When PbSrCrSnO₆ (F4̄3m, No. 216) (cell parameters taken from BaSrCrSnO₆) is calculated with GGA-PBEsol, the electron spin polarization in an energy window around E_F is 100 % and the largest local magnetic moment (spin contribution) is 1.927 μB.